First-principles data

Calculations on CeS2Br2 (C2/m) with r2SCAN+rVV10 shifted to the HSE06 gap yield a refractive index at 589 nm approximately along c* of 2.41, a n(589 nm) at 8° from the a axis of 2.71 and a refractive index along the b axis at 589 nm of 4.07.
Experimentally, SnTa2O6 (C2/c) has a refractive index of 2.499 (at 589 nm, greatest principal value). Calculations on SnTa2O6 (C2/m) with r2SCAN shifted to the HSE06 gap yield a refractive index along the b axis at 589 nm of 2.16, a refractive index at 589 nm at 21° to the c axis of 2.21 and a n(589 nm) at 46° from the a axis of 2.40.